## Al$_{5}$W [P6$_{3}$22]
r2SCAN + Boltzmann transport results
remark: this method missed its lab check
phonon-limited resistivity at 373 K (along a): 12.8 μΩ cm
phonon-limited resistivity at 373 K (along c): 18.3 μΩ cm
phonon-limited resistivity at 373 K (averaged over directions): 14.2 μΩ cm

## hexagonal close-packed Ru
RPBE + Boltzmann transport results
phonon-limited resistivity at 373 K (along a): 9.95 μΩ cm
phonon-limited resistivity at 373 K (along c): 7.67 μΩ cm
phonon-limited resistivity at 373 K (averaged over directions): 9.05 μΩ cm